First-principles data

Calculations on the (110) surface of tetragonal Al4Y5La [P4/mmm] (5.0 Å film) with GGA-PBEsol (remark: doubtful) yield a mean density of states in a window of roughly ±0.2 eV centred on E_F of 1.015 states/eV per atom.